RuTiO4 in Cmmm was studied in PET-OMat-S (machine-learned potential), where its volume equals 10.8 Å³ per atom.
Within r²SCAN, tetragonal Cu$_{2}$CdGeSe$_{4}$ (copper cadmium germanium selenide) in I$\bar{4}$2m is found to have a lowest optical phonon at the zone centre (negative if imaginary) of 46.84 cm⁻¹.
Within MACE-MPA-0 (machine-learned potential), SrCaNb2O6 in P4/mmm (remark: without LO-TO splitting) is found to have a top optical phonon of 619 cm⁻¹.
Within LDA, Hf2Zr2SnS10 in P-3m1 (-0.75% biaxial strain in the (0001) plane) is found to have a calculated smallest direct gap of 1.380 eV.